Simulation summary

wurtzite AlN (P6₃mc, no. 186), Li incorporated on the Al sublattice adjacent to S incorporated on the N sublattice (LiAl–SN), charge +2, spin 3/2, about C3v symmetry, nucleus: N with 4 Al at 1.85 to 1.90 Å, 2.95 Å from the atom with the most spin, mean of 6 alike by HSE06 (remark: the ground state is unsure) -> isotropic ¹⁴N hyperfine coupling a 0.32 MHz, axial ¹⁴N hyperfine coupling b (A∥ = a + 2b) 0.41 MHz, quadrupole coupling eQVzz/h of ¹⁴N -0.08 MHz, net spin on the atom (in its Voronoi cell) 0.019 electrons, net s spin on the atom (in its PAW sphere) 0.001 electrons, net p spin on the atom (in its PAW sphere) 0.015 electrons